Compound, Space group, Case, Method, Remark, Result
Sr2P (strontium phosphide), "Fd-3m, cubic", "(001) surface, 6.2 Å thin film", hybrid DFT (HSE06), -, work function φ 2.70 eV
Y6Ge2As3Se, "P-1, triclinic", "neutral selenium-on-germanium antisite, 36 atoms per supercell", DFT (r2SCAN), -, electronic density of states near the Fermi level (within about 0.4 eV) 0.239 states/eV per atom
vanadium dioxide(110) surface, "Cmcm, orthorhombic", 14.0 Å thin film, DFT (r2SCAN), -, E_vac − E_CBM 4.31 eV
Ti3Pd5, P4/mmm, "Sn substituting for Pd (next to 2 Pd and 8 Ti), 1 in 20", DFT (r2SCAN), -, electronic density of states near the Fermi level (within about 0.4 eV) 0.662 states/eV per atom
Sr2AlBiO6 (strontium aluminum bismuth oxide), "I4/m, tetragonal", -, DFT (PBEsol), -, lowest Γ-point phonon frequency excluding acoustic modes (imaginary reported as negative) -49.83 cm⁻¹
Ta-Ir-Au compound Ta2Ir2Au, "P4/mbm, tetragonal", "titanium dopant on a tantalum site, doped with 12.5% titanium", vdW-DF3-opt2, -, electronic density of states near the Fermi level (within about 0.4 eV) 0.618 states/eV per atom
Mg-Pt-Sn compound MgPt6Sn, "P4/mmm, tetragonal", "neutral platinum-on-tin antisite, 32 atoms per supercell", mBEEF, -, electronic density of states near the Fermi level (within about 0.4 eV) 0.771 states/eV per atom
MgAl6HfN8 (magnesium aluminum hafnium nitride), "C2/m, monoclinic", "indium dopant on an aluminum site (site 1 of 3), site fraction 1/12", hybrid DFT (HSE06), -, calculated width of the largest electronic gap close to E_F 2.567 eV; calculated energy gap between occupied and unoccupied states 2.567 eV
In4Ga4As3Sb5, Pmm2, "neutral As vacancy (site 2 of 3), 32-atom cell, from the pure elements", PET-OMAD-S+D3(BJ) (machine-learned potential), -, formation energy 2.21 eV
Pb4CdS3Se2, "R3m, rhombohedral", -, DFT (PBEsol), -, E_form -0.54 eV/atom
CoNiB (cobalt nickel boride), "Fdd2, orthorhombic", -, DFT (PBEsol), -, electronic density of states near the Fermi level (within about 0.4 eV) 0.886 states/eV per atom
Zr6CI12, R-3, "neutral H interstitial, 38-atom cell", WC, "doubtful: the moment doesn't fit the electron count, so bands are partly filled on this k-mesh", total spin moment m_s of the cell 0.880 μ_B; largest local spin magnetic moment μ_spin 0.127 μ_B